Crystal  Space group  System  Method  Remark  Energy of substitution [eV]
As1 Ga1  -  Sb incorporated on the As sublattice, 1/16 substitution  PBEsol  doubtful  0.5
rock-salt PbSe  Fm-3m  P substituting for Se, 1 in 16  PET-MAD-S 1.6 (machine-learned potential)  -  1.5
TaMoS3Se  P3m1  P substituting for S (site 1 of 3), 1 in 12  rev-vdW-DF2  -  2.2
D019 MoCo3  P63/mmc, #194  Cu incorporated on the Co sublattice, 1/18 substitution  MACE-MPA-0 (machine-learned potential)  -  0.6